r²SCAN+rVV10 gives the reaction O-H* + Co(iPr-amd)2 → O-Co(iPr-amd)* + HiPr-amd (first ligand exchange; iPr-amd = N,N'-diisopropylacetamidinato) on α-cristobalite SiO₂(101) terminated by 4.9 non-geminal single silanol groups per nm² (1.63 nm² supercell) (remark: not checked against measurements; its electronic state is in doubt) an adsorption energy before reaction (negative if bound) of -1.28 eV. B3LYP-D4/C-PCM with no outer waters gives [Zr(C₆H₁₀NO₄)(OH)(H₂O)₂](aq) (capped octahedral, singlet, ligand bound by 2 alcohol O, 1 amine N and 1 carboxyl O; ligand, in any protonation state: bicinate) a longest Zr–O(aqua) distance of 2.392 Å. r²SCAN+rVV10//rev-vdW-DF2 gives the reaction Si3H8* → SiH3SiHSiH3* + H* on Si-terminated IrSi(011) (axes b < a < c) precovered with 2.5 CH2CHCH2 per nm² (supercell area of 1.57 nm²) (remark: the same calculation in rev-vdW-DF2 missed its lab check on clean surfaces' barriers; the layer rearranges into a higher form than its reference, and a lower one may exist) an energy of the activated complex relative to the reactant in the gas phase of 0.35 eV. transition-state theory on RPBE//r²SCAN+rVV10 predicts that the etch step Cl2(g) → Cl (on a further Ge) + Cl (on a further Si), with the surface's Si-Ge parted (the first reaction of Cl2 near the Ge-Si back bond of (*Ge)(*Si)(*SiH)GeH) on hydrogen-passivated Si₀.₅Ge₀.₅(100)-2×1 surface with a single H bonded to every dimer atom (at a site with one Ge that starts bonded to H at 1.54, Si at 2.40, Si at 2.46 and Ge at 2.44 Å, 1.22 nm² cell) (remark: r2SCAN+rVV10 missed its lab check on barriers; another bond may react more easily; one random arrangement of the alloy) has a log10(r/s⁻¹) for barrier crossing per vacant site from the gas at 1 Torr and 25 °C of -6.7, a log10(r/s⁻¹) for barrier crossing per vacant site from the gas at 1 Torr and 250 °C of -2.8 and a log10(r/s⁻¹) for barrier crossing per vacant site from the gas at 1 Torr and 600 °C of -0.6. r²SCAN+rVV10//rev-vdW-DF2 predicts that SiH₂I₂ adsorbed on the PF₃-precovered (4.3 nm⁻²), Co/Si-terminated CoSi(100) surface (supercell area of 1.17 nm²) (remark: the same calculation in rev-vdW-DF2 missed its lab check on clean surfaces; the slab's lower magnetic state isn't used) has a ΔE_ads (negative for stable adsorption) of -1.05 eV. r²SCAN+rVV10 gives the band of the bend of CH bonded to two C and Cu (mixed with the C-C stretch of CH bonded to two C and Cu; the 4th highest in wavenumber of 8 such; 2 modes per cell) at the reacting site after the step RuCp2 → Ru(C5H5)* + C5H5* on bare Cu(111) (0.9 nm² cell) (remark: not checked against measurements; the product may have lower forms) an IR band intensity per simulation cell (electric field along the surface normal) of 0.0 km/mol. ωB97M-V//r²SCAN+rVV10 gives ZnEt2 adsorbed on bare GaP(110) (coverage 0.80 per nm², reacted: split into ZnC2H5 (on P) and C2H5 (on Ga), 1 Zn-C bond opened) (remark: the same calculation in r2SCAN+rVV10 missed its lab check; other products may be lower) an adsorption energy with surface reaction, referenced to the gas-phase molecule (exothermic negative) of -1.80 eV. r²SCAN with half a core hole predicts that an O atom (of a hydroxyl; neighbours In at 2.29 Å (which has 6 O), In at 2.40 Å (6 O), In at 2.44 Å (6 O); H at 0.981 Å; 0.98 Å from the defect) at interstitial H (charge +1; as a hydroxyl; nearest metals In at 2.5 Å, In at 2.7 Å, In at 2.9 Å, In at 3.2 Å and In at 3.3 Å) in amorphous In-Ga oxide (In:Ga = 3:1) (remark: such values missed their lab check; a learned potential made the glass) has an O K-edge NEXAFS onset shift referenced to the same atom without the defect of 1.90 eV and a shift of the intensity-weighted mean energy of the O K-edge absorption vs. the same atom with the defect absent of 1.73 eV. r²SCAN+rVV10 predicts that a Si atom (in Cl3Si; bonded to 3 Cl, and to 2 N of the surface) of the adsorbed product of the step N-H* + SiCl4 → N-SiCl3* + HCl on AlN(101̄0) with coadsorbed NH₂ and H, one on each first-layer Al and N atom, respectively (1.08 nm⁻² coverage) (remark: the product may have lower forms) has a minimum bond distance r_min(Si–Cl) of 2.09 Å, a longest Si–Cl bond of 2.21 Å, a smallest r(Si–N) to a substrate atom of 1.71 Å, a longest Si–N bond length to the surface of 1.98 Å and a Δz above the uppermost heavy atom of the adsorbate-free surface of 1.2 Å. r²SCAN on r²SCAN+rVV10 geometries gives an N atom (bonded to 2 N, and to Hf of the surface) of intact adsorbed benzotriazole on clean monoclinic HfO₂(1̄11) surface (0.76 nm⁻² coverage) (remark: at best metastable, as a reacted form is lower; less sure, as electrons probably drifted into a level that the hole pulls down) a Q_Bader of N (final state, incl. core-hole charge) of -0.42 e and an extra electrons in the adsorbate's Bader volumes with the core hole relative to the ground state (overestimate of charge transfer) of 0.20. PBE0-D3(BJ) on r²SCAN+rVV10 geometries gives the reaction Si-Si + CH3OH → Si-OCH3 + H-Si of one molecule with one Si-Si bond in a-SiC:H with 42 at.% H (modeled as Si₄₀C₄₄H₆₀) (averaged over 3 representative bonds) (remark: the same calculation in r2SCAN+rVV10 missed its lab check on reaction energies; the glass is a bond-switching model; many such bonds gave no path) an energy change on reaction, starting from the free gas and the gas-free glass (negative when favoured) of 0.61 eV. harmonic transition-state theory on rev-vdW-DF2 predicts that the reaction AlH3(N(CH3)3)* → AlH3* + N(CH3)3* on Ru(0001) precovered with 3.1 Me-amd per nm² (1.59 nm² cell, Me-amd: N,N'-dimethylacetamidinate) (remark: this method missed its lab check on clean surfaces' barriers; the barrier may be too high, as the path starts above the reactants' lowest state; may be too fast, as any rise to the separated fragments isn't counted) has a log₁₀ of the forward rate constant k_f (s⁻¹) at 200 °C of 5.9, a log₁₀ of the forward rate constant k_f (s⁻¹) at 300 °C of 7.2, a log₁₀ of the forward rate constant k_f (s⁻¹) at 400 °C of 8.2 and a log10 of the reactive sticking probability at 300 °C, assuming no blocking by the layer of 0.0. collision-limit rate theory on ωB97M-V//ωB97X-D3(BJ) predicts that the ligand-exchange pathway from NbH₃F₂ + BH₃ to NbH₄F + BH₂F in the gas phase (remark: not checked against measurements; no saddle was found, and the real rate may be far lower; one step's saddle wasn't found in DFT; the pair may be trapped as a complex) has an upper bound on log10(reaction probability per collision) at 100 °C (high-pressure limit) of -10.0, an upper bound on log10(reaction probability per collision) at 200 °C (high-pressure limit) of -7.6, an upper bound on log10(reaction probability per collision) at 300 °C (high-pressure limit) of -6.1 and an upper bound on log10(reaction probability per collision) at 400 °C (high-pressure limit) of -5.0. DFT (r2SCAN) gives vacancy-assisted antimony migration in hafnium nitride (HfN) (Fm3̄m, no. 225) (N-substitutional, in a pair with V_N, rich limits at Δμ_i = 0 or zero vacancy formation energy, whichever is reached first, without other compounds) (remark: this method missed its lab check; diffusion in real samples may be far faster) a diffusion activation energy at the equilibrium vacancy concentration under Hf-rich conditions of 2.81 eV and a diffusion activation energy at the equilibrium vacancy concentration under N-rich conditions of 3.70 eV. DFT (r2SCAN) gives a hydrogen–magnesium defect pair (Hᵢ–Mg_C) in carbon (C) (Fd3̄m, no. 227) (lowest-energy configuration for each charge state) (remark: the spin is unsure) a trap level E_t − E_v (+/0) of 0.77 eV, a pressure coefficient of the (+1/0) charge transition level with respect to the valence band edge of -2 meV/GPa and a rate of change with pressure of E_C − E_T for the (+1/0) level of 7 meV/GPa. PBE0-D3(BJ)//ωB97X-D3(BJ) gives the gas-phase OA reaction Rh(hfac)(CO)₂ + SiH₂Cl₂ ⟶ Rh(SiH₂Cl)(hfac)Cl(CO)₂ (hfac: hexafluoroacetylacetonate) (remark: the same calculation in ωB97M-V missed its lab check on transition metals' reaction enthalpies; a species has a lower, rearranged form) an enthalpy of reaction at 298 K of 46.5 kJ/mol. DFT-LDA predicts that a SrZrO₃-based perovskite alloy with 1 Sc on the Zr sublattice and 1 F on the O sublattice per 8 formula units (zero-stress geometry in P1, lowest-energy atomic arrangement found, axes chosen so that a_pc ≤ b_pc ≤ c_pc) (remark: not checked against measurements) has a lattice constant a of 4.049 Å, a unit-cell dimension b of 4.052 Å, a c of 4.053 Å, a volume per formula unit of 66.49 Å3, an average bond angle at the anions bridging octahedra of 154.1 degrees and a max(abs(α − 90°), abs(β − 90°), abs(γ − 90°)) of 0.6 degrees. r²SCAN+rVV10 with HSE06 band edges gives germanium incorporated on the magnesium sublattice in Mg₃CdTe₄ (P4̄3m, no. 215) (ordered phase of the alloy) (remark: such peaks were too low in GaN) a peak photon energy emitted if electron capture by the +1 charge state is radiative of 1.27 eV. r²SCAN+rVV10 gives the reaction O(g) → O(surface) on initially bare GaAs(110), after adsorbing 0.7 O per nm² (1.35 nm² cell) (remark: this method missed its lab check on metals; a rebuilt layer, which a real surface needn't reach) an avg. reaction energy, zero to current coverage of -4.56 eV. DFT (PBEsol) gives an isolated Mn adatom at the A-type step (square microfacet) of Al(111) (remark: the same calculation in r2SCAN+rVV10 missed its lab check on barriers; the adatom is metastable, as it's lower once it enters or rearranges the surface) an activation energy for adatom hopping on the upper terrace of 0.076 eV, a ledge diffusion barrier, hopping at the foot of the step of 0.511 eV, an E_hop for descent over the step (from the upper edge) of 0.499 eV, an additional step-edge barrier for hopping down, taken as descent saddle energy minus terrace saddle energy of 0.423 eV, a descent saddle-point energy for the exchange mechanism, relative to the upper-edge adsorption site of 0.078 eV and an additional step-edge barrier for exchange descent, taken as descent saddle energy minus terrace saddle energy of 0.002 eV. BEEF-vdW on rev-vdW-DF2 geometries gives an ordered monolayer of the carboxylic acid C19H38O2 (R-COOH → RCOO* + H*, R = octadecyl, H* on a surface anion) on bare rutile SnO2(110) (2.33 molecules per nm², 1 per cell) (remark: not checked against measurements; sensitive to the slab's thickness) a monolayer formation energy per molecule from the uncoated substrate and the vapor (negative values favorable) of -3.39 eV. hybrid DFT (HSE06) gives N on O's site with added H near the interface of amorphous Al2O3 on β-Ga2O3(-201) (5.9 Å into the β-Ga2O3 from interface 1) (remark: one site in one model; its depth differs with its charge; this method missed its lab check) a (+1/0) charge-state transition level above the valence-band edge of β-Ga₂O₃ of 1.25 eV. optB88-vdW//rev-vdW-DF2 predicts that MoCp2Cl2 adsorbed on Mo(110) precovered with 14.3 Zn per nm² (supercell area of 1.75 nm²) (remark: the same calculation in rev-vdW-DF2 missed its lab check on clean surfaces; an adsorbed state may be short-lived; it may split as it lands; the clean surface was searched harder than the layer; it binds differently on the clean surface) has an adsorption energy difference from the bare surface (positive if weaker) of 1.72 eV. PBEsol ΔSCF on r²SCAN+rVV10 geometries gives a surface O atom (bonded to 3 Mg, and to Al of the adsorbate; 0.3 Å above the adsorbate-free surface's top heavy atom) beside the adsorbed product of the step AlMe3 → AlMe2* + Me* on bare MgO(100) surface (0.71 nm⁻² coverage) (remark: its lab check passed, but had no case like this; the product may have lower forms) an O 1s binding energy (referenced to the vacuum level of the adsorbate-free surface, calibrated to one measured line) of 534.41 eV and an O 1s core-level shift with respect to the substrate line of 0.37 eV. rev-vdW-DF2//r²SCAN+rVV10 gives the reaction LaCl3(CO)* + CO(g) → LaCl3(CO)2* at a top La atom (originally bonded to 6 O) on pristine hexagonal La₂O₃(0001) (1.20 nm² supercell) (remark: not checked against measurements; a state may be metastable; the last uptake includes an O atom's return to its site) a reaction energy for uptake of the ligand of 0.05 eV. HSE06 ΔSCF on r²SCAN geometries gives a vacancy–fluorine defect pair (Va_O–F_O) in zircon (ZrSiO₄) (charge +1, atom: Si with 2 O at 1.64 to 1.65 Å and 1 F at 1.78 Å, 1.3 Å from the defect) (remark: such values missed their lab check; the frozen core may make Si's shifts 10 to 20% too large) a binding-energy shift of the Si 2p photoemission peak from its position in the defect-free material of -0.04 eV. HISS predicts that S occupying a lattice site of Si with additional H near the interface between a film of SiO₂ and its Si(001) substrate (4.0 Å from interface 1 on the Si side) (remark: one site in one model; shallow levels aren't counted) has a defect charge stable across the Si bandgap of 1 e. PBEsol on r²SCAN geometries predicts that an excess Sn atom in non-crystalline Ru₅₀Zr₅₀ (seeded in the largest open-volume sites and relaxed, site-averaged) (remark: the same calculation in r2SCAN missed its lab check; a learned potential made the glass; other atoms move most in some hops; single hops understate the barrier to diffusion) has an E_m of the easiest single hop of 1.39 eV. RPBE//rev-vdW-DF2 gives CH₃ on Al/Rh-terminated RhAl(110) with 5.9 preadsorbed Cl atoms/nm² (supercell area of 1.01 nm²) (remark: the same calculation in rev-vdW-DF2 missed its lab check on clean surfaces) a ΔE_ads (negative for stable adsorption) of -0.84 eV and an adsorption energy difference from the bare surface (positive if weaker) of 0.52 eV. r²SCAN with HSE06 band edges predicts that interstitial iron in HZO (HfZrO₄) (P2₁, no. 4) (ordered phase of the alloy) (remark: a lower state may be missing) has a q_min (lowest stable charge state) of -2 e. hybrid DFT (HSE06) predicts that V_Ga near the interface of SiO₂ on polar GaN surfaces (0.6 Å deep in GaN from interface 1, the Ga-polar (0001) face of GaN in contact with SiO₂, coordinated by 3 N and 1 O) (remark: one site in one model; a metastable level; includes a wider rearrangement of the stack; the carrier is trapped on other atoms nearby; this method missed its lab check; includes rebonding) has a position of the vertical 0 → +1 level above the top of the valence band of GaN of 1.89 eV, a Franck-Condon relaxation energy in charge state +1 after the vertical transition from 0 of 1.15 eV and a configuration-coordinate difference ΔQ between the +1 and 0 charge states of 6.4 amu^½ Å. hybrid DFT (HSE06) gives a •N≡Ga2Al dangling bond with the N replaced by Se, near the interface of Si₃N₄ on polar-face Al₀.₂₅Ga₀.₇₅N (1.1 Å from the Si₃N₄/N-face Al₀.₂₅Ga₀.₇₅N(0001̄) interface (interface 2), on the Al₀.₂₅Ga₀.₇₅N side) (remark: one site in one model; this method missed its lab check) an isotropic part of the 29Si hyperfine tensor at the atom with the largest spin, charge state -1 of -854.0 MHz.